## orthorhombic Cu$_2$SiS$_3$ [Cmc2$_1$, orthorhombic], ε_[100] = +1%, uniaxial
DFT (r2SCAN) results
cell parameter a: 11.02 angstrom
cell length b: 6.328 angstrom
cell length c: 6.032 angstrom
mass density: 3.970 g/cm^3
average nearest-neighbour interatomic distance: 2.174 angstrom
shortest bond length from Si to its first coordination sphere: 2.101 angstrom
experimental value: Cu2SiS3 (high-temperature form, Cmc21): a = 3.684, c = 6.004 Å (298 K, on the paper's own axes); unstrained Cu2SiS3 (high-temperature form, Cmc21): density = 3.81 g/cm³

## orthorhombic PbSi$_4$C$_2$Ge$_3$ [Imm2, orthorhombic]
DFT (PBEsol) results
calculated band gap: 0.00 eV

## monoclinic LaCuSnS$_3$ [P2$_1$/m, monoclinic], under biaxial strain of -1% in the (001) plane
DFT (r2SCAN) results
remark: doubtful: it relaxed to a cell whose proportions differ from the given one's by over 8%
minimum optical phonon frequency ω$_{min}$ at the Γ point (imaginary modes negative): 48.50 cm⁻¹
average high-frequency dielectric constant: 7.337
polarization-averaged long-wavelength refractive index: 2.709

## antiperovskite Sc$_3$InN
PET-MAD-S 1.6 (machine-learned potential) results
minimum optical phonon frequency ω$_{min}$ at the Γ point (imaginary modes negative): 149.2 cm⁻¹